* diamond cubic Si (space group Fd-3m), N on Si's site next to interstitial N, charge 0, C2 symmetry, local vibrational mode: the 3rd highest of 4, shared by the defect's N and N: HSE06 at r2SCAN's lattice vibrational wavenumber in the harmonic approximation using a cell with 64 sites and a single k point 734 1/cm
* Pca21-phase HfO$_2$ doped with 6.25% Gd and 3.12% Ce (cation-site basis) and containing 1.56% compensating O vacancies (O-site basis), zero stress, one Hf$_{29}$Gd$_2$CeO$_{63}$ SQS supercell, coherent switching, oxygen moving across the cation planes, Pbcm pathway: r2SCAN meta-GGA (remark: not checked against measurements) barrier height for polarization switching 166.7 meV per formula unit, end-point energy difference of the switching path (final minus initial) at fixed dopant arrangement 18.2 meV per formula unit, ½ΔP on switching, c-axis component 69.6 μC/cm²
* oxygen interstitial (O_i) in a-InGaZnO$_4$ quenched at a rate of 270 K/ps, at a site where it rests at charge 0 as a peroxide ion, with O bonded to Ga at 2.10 Å, In at 2.19 Å, Ga at 2.28 Å, and O bonded to In at 2.22 Å, In at 2.24 Å, Fermi level at the conduction band minimum, against ½O2: DD-PBE0 (remark: a learned potential made the glass; not checked against measurements, and a related check on crystals missed; a single hole may be bound too weakly; one site in one model; includes a lasting rearrangement of the glass) E^f (q = -1) -0.35 eV
* AlHMe2 adsorbed on Ru(0001), with a full layer of H in fcc hollows, molecular adsorbate, areal density 0.99 nm⁻²: rev-vdW-DF2 (remark: a bond of the surface opens) minimum H-Ru distance between adsorbate H and surface Ru 1.69 Å